With r²SCAN, we obtain for Sn_Rh (q = 0) (site 3 of 3) in Rh4Sn5 (Fmmm) (36-atom host supercell) a mean outward relaxation of the nearest neighbours around the defect of 0.101 Å and a displacement d_max of the most displaced host atom of 0.250 Å.
With r²SCAN, we obtain for the (101) surface of Sc2BiO2 (I4/mmm) (7.0 Å film) a mean nearest-neighbour (NN) spacing of 2.231 Å, a z_max − z_min of the slab's atomic positions of 5.613 Å and a minimum atomic pair distance r_min of 1.956 Å.
Calculations on CaCoSb2(100) surface (P4/nmm) (8.5 Å slab) with HSE06 (remark: doubtful: it includes the strain energy of another functional's geometry) yield a surface energy γ of 0.53 J/m^2.
With HISS, we obtain for Ta2Rh2GaAl (Amm2) a cell volume per atom of 14.9 Å³/atom.